Computed values

| Compound | Symmetry | Case | Theory | Specific surface energy [J m⁻²] |
|---|---|---|---|---|
| AlPdGd(100) surface | Pnma, No. 62 | - | r²SCAN | 1.38 |
| MnIr4Ga3 | Pmmm | (111) surface | r²SCAN | 1.92 |